Calculated properties

Crystal	Symmetry	System	Functional	Remark	Result
VMo2	Cmcm	(010) surface, 13.0 Å film	r2SCAN+SOC	-	work function φ 4.57 eV
Nb5Si3	P63/mcm, #193	Si-site As, 1 in 12	HSE06	-	ΔE_sub -0.14 eV
TaMnNi5Rh	Pmmm, #47	-	PBEsol+DMFT	-	largest lasting magnetic moment of any d shell in the paramagnetic regime 3.664 μ_B; largest instantaneous d-shell magnetic moment 3.802 μ_B
Hf2AgCu	P4mm, #99	(110) facet, 11.7 Å film	HSE06	-	mean density of states in a window of roughly ±0.2 eV centred on E_F 0.474 states/eV per atom
K3NbSe2Te2	Fmm2, #42	-	r2SCAN+D3(BJ)	-	directional harmonic mean hole mass ⟨1/m_h*⟩⁻¹ 0.763 m₀
Hg2ZnS2Se	Cm, #8	S-site Sb (site 4 of 4), 1 in 12	PBEsol	-	ΔE_sub 2.01 eV
Ba2BiI	R-3m, #166	Ba-site La, 1 in 14	PBEsol	doubtful	ΔE_sub 0.49 eV
ScMnRh6	Pmmm, #47	neutral vacant Sc site, 32-atom cell, from the pure elements	r²SCAN	-	defect formation enthalpy ΔH_f 4.65 eV
CaIn3Bi2	C2/c, #15	(001) facet, 13.2 Å film	r2SCAN+SOC	-	mean density of states in a window of roughly ±0.2 eV centred on E_F 0.356 states/eV per atom
HCuOF	P21/c, #14	-	TM	-	highest spin moment of any atom 0.670 μ_B
Co2Ni3Si10	I4/mmm, #139	Si-site Ge (site 1 of 3), 10% Ge	WC	-	mean density of states in a window of roughly ±0.4 eV centred on E_F 0.190 states/eV per atom
Sb3Te2S	P-3m1	neutral Te vacancy (site 1 of 2), 48-atom cell, from the pure elements	optB86b-vdW	doubtful: it includes the strain energy of another functional's geometry	defect formation enthalpy ΔH_f 1.70 eV
Hf2CrSi2	P4/mbm, #127	-	LDA	-	ΔE_f -0.69 eV atom⁻¹
RhNi3	P63/mmc, #194	(10-10) facet, 8.8 Å film	PBEsol+DMFT	-	largest lasting magnetic moment of any d shell in the paramagnetic regime 0.615 μ_B; largest instantaneous d-shell magnetic moment 1.257 μ_B; quasiparticle mass renormalisation 2.135
Bi3SbTe6	P21/m, #11	(010) facet, 8.6 Å film	BEEF-vdW	-	IP 5.08 eV
TaWGe	P31m, #157	Ta-site Mo, 1 in 9	r2SCAN+SOC	-	mean density of states in a window of roughly ±0.4 eV centred on E_F 0.355 states/eV per atom
cubic BaZrO3	Pm-3m	As substituting for O, 1 in 24	PBEsol0	-	computed energy gap between occupied and unoccupied states 1.864 eV; total spin magnetic moment of the cell 1 μ_B; highest spin moment of any atom 0.425 μ_B
KMnCl3	P4/mbm, #127	(100) facet, 10.3 Å film	SCAN+rVV10	not the ground state	computed bandgap energy 2.41 eV
Fe2PtPdNi2	P4/mmm	(110) surface, 7.4 Å film	WC	-	mean density of states in a window of roughly ±0.2 eV centred on E_F 1.125 states/eV per atom; spin polarization near the Fermi level -60.78 %; highest spin moment of any atom 3.146 μ_B
W7Ag	Cmmm, #65	(100) facet, 4.7 Å film	r²SCAN	-	surface formation energy 3.43 J m⁻²
ferroelectric RbH2PO4	Fdd2, #43	neutral vacant H site, 32-atom cell	r2SCANh	-	computed widest DOS gap near the Fermi level E_F 5.066 eV; computed energy gap between occupied and unoccupied states 1.526 eV; total spin magnetic moment of the cell 1 μ_B; highest spin moment of any atom 0.538 μ_B
Ta2NbTe4	Pm	-	SCAN	-	mean density of states in a window of roughly ±0.4 eV centred on E_F 0.392 states/eV per atom
CsSr2BiO5	Immm	-	evGW0@r2SCAN	-	onset energy of strong light absorption (abs. coeff. 10/μm) 4.271 eV; optical reflectance for 589 nm light 10.18 %; RI at 589 nm 1.937; extinction coefficient at 589 nm 0.000; RI at 193 nm 2.135; extinction coefficient at 193 nm 0.170
UCuO4	P21/c	(010) surface, 9.9 Å film	OFR2	-	mean density of states in a window of roughly ±0.2 eV centred on E_F 0.612 states/eV per atom